Calculated properties

compound & symmetry & functional & energy of formation [eV per atom] & measured \\
\hline
CrSr$_3$O$_5$ & I4cm & r2SCAN+U & -2.8 & - \\
AuLiCl$_2$ & P4$_2$/mcm & rev-vdW-DF2 & -1.0 & - \\
ThSO$_8$Se & I$\bar{4}$m2 & DFT-r2SCAN & -1.9 & - \\
VCl$_4$ & P2$_1$/c & r2SCAN+U & -1.2 & - \\
Mn2WBr7 & C2/m & r2SCAN+U+rVV10 & -1.0 & - \\
VAg$_4$O$_4$Cl & I$\bar{4}$ & r2SCAN+rVV10 & -1.1 & - \\
Au$_2$Fe$_6$NbGe$_4$ & P6/mmm & DFT-r2SCAN & 0.0 & - \\
BOF & P3m1 & r2SCAN+D4 & -2.6 & B3O3F3 (phase not stated): formation enthalpy -2454 kJ/mol (298.15 K, solution calorimetry) \\
Fe$_2$SrO$_6$ & P$\bar{3}$1m & r2SCAN+U & -1.6 & - \\
Fe$_2$Ni$_3$LiO$_8$ & Cm & DFT-r2SCAN & -1.4 & - \\
CoV2Se4 & C2/m & DFT-r2SCAN & -0.8 & - \\
Cs3TaSnP4 & Cmm2 & DFT-r2SCAN & -0.5 & - \\
Ni$_2$KP$_2$ & Cmcm & DFT-r2SCAN & -0.6 & - \\
BiNa$_2$O$_2$Cl & P2/c & HSE06+D3 & -1.6 & - \\
Ti$_2$MnBr$_6$ & C2/m & r2SCAN+U & -1.4 & - \\
Cs2NaBiO3 & R3m & HSEsol & -1.3 & - \\
AuCu$_4$Tb & F$\bar{4}$3m & DFT-PBE & -0.3 & - \\
ZnLiCsSe$_2$ & I$\bar{4}$m2 & DFT-r2SCAN & -1.3 & - \\
BaZrAs$_2$O$_8$ & P$\bar{3}$m1 & DFT-r2SCAN & -2.4 & - \\
La4IrBr5 & C2/m & r2SCAN+rVV10 & -1.8 & - \\
Cu$_5$YS$_4$ & P2/c & DFT-PBE & -0.6 & - \\
ZnMn$_2$Li$_3$P$_3$ & Imm2 & r2SCAN+rVV10 & -0.7 & - \\
LiAlSe2 (lithium aluminum diselenide) & I-42d & r2SCANh & -1.3 & - \\
Y$_2$LiPS$_2$ & P$\bar{3}$m1 & r2SCAN+rVV10 & -2.0 & - \\
V$_2$Ag$_5$Se$_8$ & P$\bar{4}$2m & DFT-PBEsol & -0.3 & - \\
CsNO$_3$ & P6$_3$/mmc & DFT-r2SCAN & -1.0 & CsNO3 (II, P31): formation enthalpy -494.2 kJ/mol, or -1.024 eV/atom (298 K) \\
Li$_5$SeS$_2$ & C2/m & DFT-r2SCAN & -1.3 & - \\
Co3GaSnS2 & R3m & DFT-PBE & -0.4 & - \\
Li$_7$N$_2$F & Cmmm & r2SCANh & -0.8 & - \\
CuZr$_2$P & P2$_1$/m & DFT-PBEsol & -0.8 & - \\
FeCaBaN$_2$ & C2/m & DFT-r2SCAN & -0.8 & - \\
FeMnS$_2$ & Pccm & DFT-PBEsol & -0.5 & - \\